Computed values

Compound	Symmetry	Case	Theory	Remark	net magnetic moment μ [μB/atom]
La₂Ru₃Fe₃Si₄	P2/m	-1.5% uniaxial strain along [010]	PBE	-	0.34
MnCdTe₂	P-3m1	-	r²SCAN	-	1.25
CsCl-type HfCo	-	at 4 GPa	PBE	not the ground state; doubtful	0.36
VSiC₂	P6₃mc	on the lattice of ZrSiC2	r²SCAN	-	0.25
ZnFeGa₄O₈	F-43m	at 9 GPa	PBEsol	-	0.29
Co₃Fe	P-3m1	-	PBE	-	1.82
PtNi₄Cu₅	P4/mmm	-	rev-vdW-DF2	-	0.12
corundum vanadium sesquioxide	R-3c	at 2 GPa	PBE	-	0.45
sodium ferrite	R-3m	+1.6% uniaxial strain along [0001], other dimensions held	r²SCAN	-	1.25
Mg₂Mn₂Nb₂O₉	P-3c1	-	PBE+U	-	0.00
CdMnCl₄	-	nanosheet, +2% uniaxial strain in its plane, at right angles to a shortest lattice vector, other dimensions held	PBEsol	-	0.83
HfCoSi	F-43m	-	r2SCAN+rVV10	-	0.33
lithium iron nitride	Ibam	+1% uniaxial strain along [010]	PBEsol	-	0.13
Nb2TiVO8	Cm	+1.5% uniaxial strain along [010], other dimensions held	PBEsol	-	0.18
Sr₂LuNi₃O₇	Pmm2	-	PBE+U	-	0.39
Fe2PdMn	P3m1	-1% biaxial strain in the (0001) plane	r²SCAN	not the ground state	2.31